CsZnCl3 (Amm2); a switching path (energies and Berry phases in r²SCAN); intrinsic coercive field 43.4 MV/cm
tetragonal Ag2InS2I (I-4m2, tetragonal); a symmetry test for polarity (on r²SCAN+rVV10's structure); intrinsic coercive field 0.0 MV/cm
orthorhombic CdSnF4 (Aem2, orthorhombic); a switching path (energies and Berry phases in r²SCAN); intrinsic coercive field 17.3 MV/cm
α-bismuth iron oxide; a switching path (energies and Berry phases in r²SCAN); intrinsic coercive field 11.9 MV/cm